Calculated properties

With B2GP-PLYP-D3(BJ)//ωB97X-D3(BJ), we obtain for the gas-phase dissociative electron attachment e⁻ + TaCl5(PMe3) → TaCl5⁻ + PMe3 (remark: not checked against measurements) a thermochemical threshold energy at 0 K of -0.87 eV.
With r²SCAN, we obtain for an O atom (of a hydroxyl; neighbours In at 2.18 Å (which has 5 O), In at 2.26 Å (5 O), In at 2.28 Å (5 O); H at 0.999 Å; 1.0 Å from the defect) at interstitial H (charge +1; as a hydroxyl; nearest metals In at 2.5 Å, In at 2.5 Å, Zn at 2.6 Å, In at 2.7 Å and In at 2.7 Å) in amorphous InGaZnO4 of low density (4.75 g/cm³) (remark: not checked against measurements; a learned potential made the glass; without the cell's charged background, about 0.2 eV higher per unit of positive charge; with the core hole its sign may differ) an initial-state O 1s binding-energy shift (relative to its element's mean in the defect-free film) of 1.20 eV and an initial-state O 1s binding-energy shift (relative to the same atom without the defect) of 1.62 eV.
Calculations on the reaction O-H* + MoOCl4 → O-MoOCl3* + HCl on O-terminated TiN(111) with 1 ML O on the sites of the next N layer and H on 1/3 of the O atoms (0.93 nm² cell, gas at 10 Pa) with transition-state theory on optB88-vdW//r2SCAN+rVV10 (remark: r2SCAN+rVV10 missed its lab check on sticking probabilities; a lower path may exist; with estimated vibrations) yield a log10 of the reverse rate constant in s⁻¹ (250 °C) of 10.4 and a log10 of the reaction probability per collision (250 °C) of 0.0.
With rev-vdW-DF2, we obtain for the band of the O-H stretch of weakly hydrogen-bonded OH bonded to Si (the higher in wavenumber of 2 such; one mode per cell) at the reacting site before the step Hf-O-H* + ZrCl4 → Hf-O-ZrCl3* + HCl (earlier: HfCl4 binds at O-H and loses Cl as HCl, then H2O replaces the grafted group's Cl with OH, releasing HCl (three times)) on α-cristobalite SiO2(101) with 4.9 single silanols per nm² (1.6 nm² cell) a mean length of the stretching bonds of 0.977 Å.
Calculations on the transition state of the gas-phase protolysis MoCl4 + (CH3)3CNH2 → Mo((CH3)3CNH)Cl3 + HCl (triplet path) with ωB97X-D3(BJ) yield a magnitude of the imaginary frequency of 311 cm-1, a total Hirshfeld charge on the first reactant's atoms of -0.09 e and a net spin population on the first reactant's atoms of 1.90.
Calculations on gaseous ZnH(SiMe3)⁻ (doublet, anion of: hydrido(trimethylsilyl)zinc) with ωB97X-D3(BJ) (remark: the ion is at best metastable) yield a zero-point energy of 3.140 eV.
With transition-state theory on ωB97M-V//PBE0-D3(BJ), we obtain for the gas-phase reaction BiH2(NHtBu) → BiH2(NH2) + Me2C=CH2 (remark: not checked against measurements) a log10 of the high-pressure rate constant in s⁻¹ (200 °C) of -15.7, a log10 of the high-pressure rate constant in s⁻¹ (300 °C) of -10.6 and a log10 of the high-pressure rate constant in s⁻¹ (400 °C) of -7.0.
Calculations on HF-induced splitting of Si(NH₂)₃-NHSi(CH₃)₃ (SiCN model cluster) at its Si–N bond under aqueous conditions (3 further explicit waters, etchant at 1 mol/L, associative path) with ωB97M-V/C-PCM//B3LYP-D4 (remark: this method missed its lab check; probably overstates the barrier, as another protonated group would leave first; ωB97M-V's Si-N barriers are far below those from measured etch rates) yield a Gibbs energy barrier at 25 °C (largest rise from the reactants or any minimum reached first) of 51.9 kJ/mol and a log10 of the Eyring rate per bond in s⁻¹ (25 °C, 1 mol/L of etchant) of 3.7.
Calculations on the gas-phase dissociation SiMe(OMe) → Si(OMe) + CH3 with r2SCAN-D4//ωB97X-D3(BJ) (remark: not checked against measurements) yield a bond dissociation energy at 0 K of 2.92 eV.
With r2SCAN+rVV10, we obtain for the reaction Si-C + HF → Si-F + H-C of one molecule with one Si-C bond in amorphous SiBCN with 8 at.% H (Si₂₈B₂₄N₅₄C₈H₁₀ model) (at one 1.98 Å bond picked for a low transition state, with the attacked Si bonded to 3 N and 1 C, and the leaving C to 1 B and 3 Si at angles of 97°, 102° and 136° to the bond) (remark: the glass is a bond-switching model; other bonds change too; this glass's gap and easiest reactions may be those of defects; the molecule splits at another bond first) a zero-point correction to the reaction energy (from the free gas and the empty glass) of 0.16 eV.
With rev-vdW-DF2//r2SCAN+rVV10, we obtain for tetrakis(dimethylamido)hafnium adsorbed on (0001)-oriented 4H-SiC whose topmost Si atoms each carry one chemisorbed H (0.98 nm² cell) (remark: not checked against measurements; on the hexagonally stacked one of this polytype's two terraces) a molecular adsorption energy (negative if bound) of -0.56 eV.
Calculations on the Σ3 (112) symmetric tilt grain boundary about the [11̄0] axis in CsCl-type NiAl, with an interstitial F (2.49 solute atoms per nm²) with r²SCAN (remark: the solute changed the boundary's structure) yield a shortest F-Al distance of 1.83 Å, a shortest F-Ni distance of 2.04 Å, a Bader charge of the F solute of -1.07 e and an expansion normal to the boundary, relative to the clean one of 0.20 Å.
Calculations on a divacancy (V2) (V_C–V_C) in diamond (C) (charge 0, spin 1, about C2 symmetry, nucleus: C with 3 C at 1.49 to 1.51 Å, 2.73 Å from the atom with the most spin, mean of 2 alike) with PBEsol on HSE06 geometries (remark: the ground state is unsure; may be spin-contaminated) yield an isotropic ¹³C hyperfine coupling a of 56.6 MHz, an axial ¹³C hyperfine coupling b (A∥ = a + 2b) of 13.7 MHz and a net spin on the atom (in its Voronoi cell) of 0.264 electrons.
Calculations on a monolayer of SnTe isostructural with SnS (at +4% strain along the zigzag axis with the other axis held, relaxed from a polar start) with PBEsol (remark: not checked against measurements; it has no polar well) yield a valence band maximum relative to the vacuum above of -4.117 eV and a conduction band minimum relative to the vacuum above of -3.712 eV.
Calculations on gaseous Mg(OMe)2 (name: dimethoxomagnesium) with PBE0-D3(BJ)//ωB97X-D3(BJ) (remark: not checked against measurements) yield a vertical ionization energy of 8.92 eV, an adiabatic ionization energy of 8.91 eV, an adiabatic electron affinity of 0.49 eV and an anion vertical detachment energy of 1.30 eV.
Calculations on the gas-phase ion-pair formation e⁻ + InMe2(CF3) → InMe2⁺ + CF3⁻ + e⁻ with B2GP-PLYP-D3(BJ)//ωB97X-D3(BJ) (remark: not checked against measurements) yield a thermochemical threshold energy at 0 K of 6.87 eV.
With rev-vdW-DF2, we obtain for the reaction Al(acac)(CH3)* → Al(acac)* + CH3* on Ni(111) (acac: acetylacetonate) (remark: the barrier may be too low, as DFT didn't follow the whole path) a Al-C distance in the transition state (breaking bond) of 2.69 Å, a magnitude of the transition state's imaginary frequency (rigid slab) of 139 cm-1, a net Bader charge on the adsorbate in the transition state of 0.37 e and a zero-point correction to the forward barrier of -0.03 eV.
Calculations on a C atom (bonded to 3 H and C; 1.9 Å above the adsorbate-free surface's top heavy atom; one of 2 alike) of intact adsorbed AlEt3 on bare (1̄11) surface of monoclinic HfO₂ (coverage 0.76 per nm²) with r2SCAN ΔSCF on r2SCAN+rVV10 geometries (remark: not checked against measurements) yield a core-level C 1s binding-energy shift (relative to C bonded to 3 H and C in gaseous AlEt3) of -0.64 eV, an initial-state part of the C 1s shift (relative to C bonded to 3 H and C in gaseous AlEt3) of 0.64 eV and a final-state (screening) part of the C 1s shift (relative to C bonded to 3 H and C in gaseous AlEt3) of -1.28 eV.
With RPBE//r2SCAN+rVV10, we obtain for the reaction H* + H* → H2(g) (recombinative desorption) at neighbouring atoms of two dimers in one row (Ge-H and Ge-H) on H/Ge(001)-(2×1) (2.56 nm² cell) (remark: not checked against measurements) a reaction energy (to the separated products) of 1.08 eV, a reaction energy (to the adsorbed products, before desorption) of 1.30 eV and a desorption energy of the gaseous product of -0.22 eV.
Calculations on an O atom (neighbours Ga at 1.84 Å (which has 4 O), Ga at 1.87 Å (4 O), Ga at 2.01 Å (5 O)) in am-Ga₂O₃ (defect-free, quenched sample 4) with HSE06 ΔSCF on r2SCAN geometries (remark: not checked against measurements; a learned potential made the glass) yield a core-level O 1s binding-energy shift (relative to its element's mean in the defect-free film) of 0.16 eV.
With r2SCAN with half a core hole, we obtain for an O atom (neighbours Zn at 2.16 Å (which has 4 O), Zn at 2.27 Å (4 O), In at 2.30 Å (5 O), In at 2.35 Å (6 O), In at 2.40 Å (6 O)) in amorphous indium-zinc oxide (1:1 In:Zn) (defect-free, quenched sample 4, 1 eV broadening, energy scale calibrated to ZnO's measured peak) (remark: such values missed their lab check; a learned potential made the glass) an onset of the O K-edge absorption (where the cross-section reaches 0.25 Mb) of 530.87 eV, a centroid of the O K-edge absorption (over 528 to 548 eV) of 537.60 eV, a peak energy of the O K-edge absorption (1st of 2 peaks) of 532.6 eV and a peak energy of the O K-edge absorption (2nd of 2 peaks) of 537.0 eV.
Calculations on the reaction [C5H8O2]H* + RuO4 → [C5H8O2]ORuO2(OH)* at a full inhibitor layer of pivalic acid (bound by tBuCOOH + NH2* → C5H9O2* + NH3; 3.4 per nm²) on a-Si₃N₄ with 4.3 NH₂/nm² and 4.3 NH/nm² (1.16 nm² cell, gas at 10 Pa) with transition-state theory on rev-vdW-DF2//r2SCAN+rVV10 (remark: not checked against measurements; an unconfirmed saddle; its edge-sharing tetrahedra may be unusually reactive; its electronic state is in doubt; one patch of a glass that a learned potential made; the slab has a lower form; with estimated vibrations) yield a Arrhenius activation energy of the reaction from the adsorbed state (250 °C) of 1.14 eV and a log10 of the rate constant of the reaction from the adsorbed state in s⁻¹ (250 °C) of 1.1.
With RPBE//rev-vdW-DF2, we obtain for the decomposition of chemisorbed or physisorbed CHCC to surface-bound CCC and H on Al/Co-terminated CoAl(110) (remark: not checked against measurements; the program warned about an electronic state) a reaction energy (each species adsorbed separately) of -0.15 eV.
With r2SCAN+rVV10, we obtain for wurtzite AlN with In on 4.17% of the cation sites and Gd on 4.17% of the cation sites (stress-free, one quasi-random Al44In2Gd2N48 cell) a mean Born effective charge of Al (perpendicular to c) of 2.56 e, a mean Born effective charge of Al (along c) of 2.70 e, a mean Born effective charge of In (perpendicular to c) of 2.64 e, a mean Born effective charge of In (along c) of 2.76 e, a mean Born effective charge of Gd (perpendicular to c) of 3.13 e and a mean Born effective charge of Gd (along c) of 3.35 e.